Formula  Symmetry  Method  Result
hexagonal intermetallic Mg3Ca  #194  DFT (r2SCAN)  density of states within about 0.2 eV of the Fermi energy 0.563 states/eV per atom
Al2S3  Cm  rVV10  mean atomic volume 20.1 A^3/atom